| Crystal | Symmetry | Functional | N(E_F) including spin-orbit coupling [per eV per atom] |
|---|---|---|---|
| AuMg5Pt4 | P4/mmm, no. 123 | r2SCAN | 0.22 |